Computed values

Task: estimate the LAK on r2SCAN geometries result for Bi-substituted InSb (F-43m, 6.25% Bi occupancy on the Sb site, 9.0×10²⁰ cm⁻³) (periodic array of neutral dopants, at the undoped r2SCAN+rVV10 lattice, no spin-orbit coupling) (remark: not checked against measurements).
Answer: ΔEV on doping (host-core aligned) 0.035 eV, remaining spectral weight at the top of the valence band 99 %, percentage contribution of bismuth to the valence band maximum (VBM) 5.3 %, change in CBM energy due to doping, with the host atom cores as reference -0.060 eV, unfolded spectral weight of the conduction band minimum 99 % and percentage contribution of bismuth to the conduction band minimum (CBM) 3.0 %